Calculated properties

- MnZnOTe (P3m1), +2% biaxial strain in the (0001) plane, other dimensions held: PBE calculated bandgap energy 0.0 eV
- CuPt-ordered In2PAs (R3m), +0.5% uniaxial strain along [0001]: AM05 calculated bandgap energy 0.0 eV
- arsenopyrite FeAsS, +1% biaxial strain parallel to (100): PBE calculated bandgap energy 0.7 eV; vs experiment: unstrained FeAsS (P21/c): band gap 0.78 eV
- SnGeSi2O8 (C2), +1.5% biaxial strain in the (001) plane: PBE calculated bandgap energy 3.3 eV
- BaSrHfSnO$_{6}$ (Pmmm), -0.8% [010] uniaxial strain: r²SCAN calculated bandgap energy 4.3 eV
- wurtzite GaAs (P6$_{3}$mc): r²SCAN calculated bandgap energy 1.0 eV; vs experiment: GaAs (phase not stated): band gap 1.4 eV (direct, absorption edge)
- SnSi$_{7}$ (P3m1): r2SCAN+rVV10 calculated bandgap energy 0.0 eV
- MgSn$_{5}$O$_{6}$ (P4mm): revPBE+D3 calculated bandgap energy 0.5 eV
- Ge$_{2}$HfZrO$_{6}$ (P4mm): rSCAN calculated bandgap energy 1.7 eV
- TiOHCl (Pmm2), +1.6% (001) biaxial strain, out-of-plane dimension fixed: PBE calculated bandgap energy 0.0 eV
- In$_{5}$GaN$_{6}$ (P31m), +3% [1$\bar{1}$00] uniaxial strain: PBE+D3 (remark: doubtful: the gap is so narrow that the bands may be crossed or inverted) calculated bandgap energy 0.0 eV
- beta-Y2Si2O7 (C2/m), +1% uniaxial strain along [001], other dimensions held: HSE06 calculated bandgap energy 6.5 eV